First-principles data

| Formula | Symmetry | Functional | Slowest magnon speed [km/s] |
|---|---|---|---|
| TlFeSe2 | C2/m | DFT (r2SCAN) | 7.3 |